rock-salt ThSe by r2SCAN+rVV10 => energy width ΔE of the transparent range above the lowest plasmon resonance 0.00 eV, hyperbolic window width ΔE 0.00 eV, metric chroma (C*) 40, L* 83, a* (CIE 1976 L*a*b*) 0.00, colour coordinate b* 40